{"compound": "Mg8LaZn4", "space_group": "C2/m", "method": "HSE06 hybrid DFT", "density of states within about 0.4 eV of the Fermi level [states/eV per atom]": 0.296}
{"compound": "Pt2Si3", "space_group": "P6_3/mmc", "system": "substitutional Bi on the Si site (6-fold site), doped with 2.38% bismuth", "method": "HSE06 hybrid DFT", "density of states within about 0.4 eV of the Fermi level [states/eV per atom]": 0.223}
{"compound": "Sc3Ti2TaN6", "space_group": "C2/m", "system": "neutral Ti monovacancy, 36 atoms per supercell", "method": "DFT (PBEsol)", "density of states within about 0.4 eV of the Fermi level [states/eV per atom]": 0.246}
{"compound": "Hf3NiGe2", "space_group": "Pnma", "method": "r2SCAN meta-GGA", "density of states within about 0.4 eV of the Fermi level [states/eV per atom]": 0.531}
{"compound": "LaSc5Al4", "space_group": "P4/mmm", "system": "substitutional Y on the La site, 1 of 4 replaced", "method": "r2SCAN meta-GGA", "density of states within about 0.4 eV of the Fermi level [states/eV per atom]": 0.636}
{"compound": "1T-CrS2", "method": "rev-vdW-DF2", "density of states within about 0.4 eV of the Fermi level [states/eV per atom]": 0.859}
{"compound": "modified-fluorite RuO2", "method": "DFT (PBEsol)", "density of states within about 0.4 eV of the Fermi level [states/eV per atom]": 0.535}
{"compound": "Ta2IrGa3", "space_group": "P6_3/mmc", "system": "substitutional Ti on the Ta site, 1 of 12 replaced", "method": "r2SCAN meta-GGA", "density of states within about 0.4 eV of the Fermi level [states/eV per atom]": 0.497}